First-principles data

trigonal CaNiCo2O6 in P-31m by r2SCAN meta-GGA -> ion-clamped dielectric constant (r²SCAN) 6.97